r2SCAN+D3(BJ) predicts that Hf1 Pt1 Se4 in #10 ((100) plane strained biaxially by +1%) has a longest Hf–neighbour distance in the first coordination sphere of 2.674 Å and a strain perpendicular to the (100) plane of -0.897 %. In experiments on Cu (Fm-3m), the plasma energy is 9.3 eV (bulk, Drude parameter). DFT (PBEsol) gives Cu in Fm-3m a density of states N(E) averaged over approximately E_F ± 0.2 eV of 0.298 states/eV per atom, a mean carrier speed at the Fermi energy of 10.94 10⁵ m/s, a directionally averaged bare plasma frequency of 9.070 eV and a direction-averaged ρλ of 6.577 10⁻¹⁶ Ω m². DFT (PBE) gives ordered Ba0.5Ca0.5TiO3 in #38 ((001) plane strained biaxially by +2%) a calculated direct band gap of 2.511 eV. r2SCAN meta-GGA gives C2 Si1 W1 in #8 (+0.5% strain applied along the [100] axis) a ΔE vs. the undeformed cell of 0.289 meV per atom and a longitudinal stress in uniaxial tension (+) or compression (−) of 1.696 GPa. DFT (PBEsol) gives S2 Se1 Zn3 in #44 a volume per atom of 20.2 Å³/atom. PET-OMat-S (machine-learned potential) predicts that Al2 Ru1 in #139 (at a pressure of 10 GPa) has a volume per atom of 13.3 Å³/atom. r2SCAN meta-GGA predicts that ordered Hf0.5Zr0.5WN2O2 in #8 (remark: doubtful: it includes the strain energy of another functional's geometry) has a formation energy per atom of -1.88 eV atom⁻¹. DFT (PBE) gives Ag1 Cl2 Cu1 in #160 (at a pressure of 3 GPa) a calculated direct band gap of 0.387 eV.